We ran PBEsol on AuSbF₆ (R-3) (remark: doubtful) and found that its direction-averaged hole mass mh (harmonic mean) is 4.048 mₑ. When HgCd₂ZnTe₄ (I-4) is calculated with r²SCAN, the direction-averaged hole mass mh (harmonic mean) is 0.165 mₑ. We ran HLE17 on SrBaSi (P4₂/mmc) and found that its direction-averaged hole mass mh (harmonic mean) is 0.716 mₑ. When Li₂SrSnTe₃Se (Cm) is calculated with r²SCAN+D3(BJ)-ATM, the direction-averaged hole mass mh (harmonic mean) is 0.602 mₑ. When NaGaSSe (I2₁2₁2₁) is calculated with PBEsol, the direction-averaged hole mass mh (harmonic mean) is 0.524 mₑ, the isotropic shear modulus μ (Hill approximation) is 10.11 GPa, the Young's modulus E in the Hill approximation is 27.44 GPa, the Poisson's ratio (Voigt–Reuss–Hill average) is 0.357 and the polycrystalline longitudinal sound velocity is 3.601 km s⁻¹. We ran HLE16 on SnZn₄Te₂Se₃ (Cm) and found that its direction-averaged hole mass mh (harmonic mean) is 0.936 mₑ. We ran PBEsol on Rh₄As₄Se₃S (R3) and found that its direction-averaged hole mass mh (harmonic mean) is 0.360 mₑ, its isotropic shear modulus μ (Hill approximation) is 91.59 GPa, its Young's modulus E in the Hill approximation is 229.6 GPa, its Γ-point frequency of the computational cell's topmost phonon branch is 341.4 1/cm, its mixing energy relative to RhAsS and RhAsSe in the P213 structure is 9.192 meV/atom and its Poisson's ratio (Voigt–Reuss–Hill average) is 0.253. When HfSnPtS6 (P312) is calculated with vdW-DF-cx (remark: doubtful), the direction-averaged hole mass mh (harmonic mean) is 1.102 mₑ. We ran PBEsol on In2Al2P3Sb (R3m) and found that its direction-averaged hole mass mh (harmonic mean) is 0.217 mₑ, its isotropic shear modulus μ (Hill approximation) is 33.30 GPa, its Young's modulus E in the Hill approximation is 85.59 GPa, its elastic stiffness c11 is 117.1 GPa and its elastic stiffness c12 is 43.61 GPa. When ordered InP₀.₈₇₅As₀.₁₂₅ (F-43m) is calculated with PBEsol, the direction-averaged hole mass mh (harmonic mean) is 0.090 mₑ, the isotropic shear modulus μ (Hill approximation) is 31.56 GPa, the Young's modulus E in the Hill approximation is 81.54 GPa, the elastic stiffness c11 is 92.69 GPa and the elastic stiffness c12 is 51.67 GPa. We ran r²SCAN on ordered InP₀.₂₅As₀.₇₅ (P3m1) and found that its direction-averaged hole mass mh (harmonic mean) is 0.073 mₑ. We ran LMBJ on SiTeS (I212121) and found that its direction-averaged hole mass mh (harmonic mean) is 0.871 mₑ. We ran r²SCAN+D3(BJ)+SOC on AuAlSiSe₄ (I-4) and found that its direction-averaged hole mass mh (harmonic mean) is 1.076 mₑ. When Ba₂CaB₂Se₆ (C2/m) is calculated with PBEsol (remark: doubtful), the direction-averaged hole mass mh (harmonic mean) is 0.538 mₑ. We ran PBEsol on RbNaZnO₂ (I4mm) (remark: doubtful) and found that its direction-averaged hole mass mh (harmonic mean) is 1.973 mₑ. We ran HSE06 on Al₅P₂AsSb₂ (I-4m2) (remark: doubtful) and found that its direction-averaged hole mass mh (harmonic mean) is 0.291 mₑ. We ran TASK on BeAu₂SiTe₄ (I-4) and found that its direction-averaged hole mass mh (harmonic mean) is 0.197 mₑ. When RbKBaSnI₆ (R3) is calculated with r²SCAN, the direction-averaged hole mass mh (harmonic mean) is 1.233 mₑ, the Γ-point frequency of the computational cell's topmost phonon branch is 105.0 1/cm and the mixing energy relative to K₂BaSnI₆ and Rb₂BaSnI₆ in the R3 structure is 1.701 meV/atom. We ran PBEsol on CsTlPb₂Cl₆ (R3) and found that its direction-averaged hole mass mh (harmonic mean) is 0.381 mₑ, its isotropic shear modulus μ (Hill approximation) is 5.62 GPa, its Young's modulus E in the Hill approximation is 15.51 GPa, its elastic stiffness c11 is 33.68 GPa and its elastic stiffness c12 is 22.49 GPa. We ran AK13 on CsZnTlF4 (I4mm) (remark: doubtful) and found that its direction-averaged hole mass mh (harmonic mean) is 4.619 mₑ. When InGaBi₂S₂ (Cm) is calculated with LDA (remark: doubtful: the gap is so narrow that the bands may be inverted), the direction-averaged hole mass mh (harmonic mean) is 0.177 mₑ. When YAlO₂S (P4mm) is calculated with vdW-DF3-opt2 (remark: doubtful), the direction-averaged hole mass mh (harmonic mean) is 0.786 mₑ. We ran r²SCAN+D4 on HgCd₃STe₃ (R3m) (remark: doubtful: the gap is so narrow that the bands may be inverted) and found that its direction-averaged hole mass mh (harmonic mean) is 0.103 mₑ. When ordered MoSe₁.₅Te₀.₅ (P-6m2) is calculated with r²SCAN+D3(BJ), the direction-averaged hole mass mh (harmonic mean) is 0.839 mₑ, the isotropic shear modulus μ (Hill approximation) is 34.92 GPa, the Young's modulus E in the Hill approximation is 84.61 GPa, the elastic stiffness c11 is 172.2 GPa and the elastic stiffness c12 is 41.36 GPa. When Al₃AsSb₂ (Pmm2) is calculated with mBJ, the direction-averaged hole mass mh (harmonic mean) is 0.346 mₑ. When Zn2HgAsI3 (Pm) is calculated with r²SCAN, the direction-averaged hole mass mh (harmonic mean) is 0.352 mₑ and the Γ-point frequency of the computational cell's topmost phonon branch is 255.7 1/cm. We ran PBEsol on HgZn₃S₂Se₂ (P3m1) and found that its direction-averaged hole mass mh (harmonic mean) is 0.244 mₑ, its isotropic shear modulus μ (Hill approximation) is 25.39 GPa, its Young's modulus E in the Hill approximation is 67.52 GPa, its elastic stiffness c11 is 98.97 GPa and its elastic stiffness c12 is 50.56 GPa. When Sr₂ThCu₂S₅ (C2/m) is calculated with r²SCAN, the direction-averaged hole mass mh (harmonic mean) is 0.753 mₑ. When ordered In₀.₄Al₀.₆Sb (I-4m2) is calculated with LDA, the direction-averaged hole mass mh (harmonic mean) is 0.108 mₑ. When ZrSn2O6 (P-31m) is calculated with LDA+U, the direction-averaged hole mass mh (harmonic mean) is 1.175 mₑ, the isotropic shear modulus μ (Hill approximation) is 92.87 GPa, the Young's modulus E in the Hill approximation is 240.4 GPa, the elastic stiffness c11 is 340.9 GPa and the elastic stiffness c12 is 162.4 GPa. When CaMgSi₂P₄ (I-4) is calculated with TASK, the direction-averaged hole mass mh (harmonic mean) is 0.574 mₑ. When InBAl3N5 (R3m) is calculated with LDA, the direction-averaged hole mass mh (harmonic mean) is 0.706 mₑ.